Simulation summary

| formula | symmetry | system | method | remark | calculated band gap [eV] | expt. |
|---|---|---|---|---|---|---|
| indium gallium aluminum nitride (InGaAl2N4) | P-42m | +6.75% shear strain between [110] and [001] | GW (G0W0@PBE) | - | 2.94 | - |
| magnesium zinc telluride (MgZnTe2) | P3m1 | +1.6% biaxial strain in the (0001) plane | GLLB-SC | - | 2.06 | - |
| Cr4ZnSiC2 | P-6m2 | - | TPSS | - | 0.00 | - |
| ScTaO4 | P-4m2 | - | LDA | - | 2.42 | - |
| w-BN | P63mc | - | revPBE | - | 5.31 | BN (phase not stated): band gap = 6.4 eV (300 K, indirect) |
| aluminum gallium arsenide (Al2GaAs3) | I-4m2 | +3% biaxial strain in the (110) plane | HSE06@PBE | - | 1.68 | - |
| tungsten iridium oxide (WIr3O8) | Cmmm | - | PBE | - | 0.00 | - |
| platinum selenide (PtSe2) | - | two-dimensional crystal | r2SCAN | - | 1.56 | - |
| Ba3RhSbO7 | I4mm | - | optB88-vdW | - | 0.00 | - |
| FeSb2S4 | Pnma | at 9 GPa | B3LYP | doubtful: the step to a band edge, which was taken from another method's bands, may not hold here | 1.63 | - |
| Au2NiSn3 intermetallic | R-3c | - | PBEsol | - | 0.00 | - |
| potassium lithium tin nitride (KLiSnN2) | P-4m2 | +1% biaxial strain in the (100) plane | HSE06@PBE | - | 1.48 | - |
| GeSiO4 | Cmmm | at 6 GPa | PBE0@PBE | - | 6.13 | - |
| CdI2-type MgBr2 | P-3m1 | - | PBE+rVV10L | - | 4.26 | band gap = 8.2 eV |
| InPS3 | Immm | - | PBE | - | 1.47 | - |
| LuGaPAs | Pmm2 | -0.8% biaxial strain in the (010) plane | PBE0@PBE | - | 1.56 | - |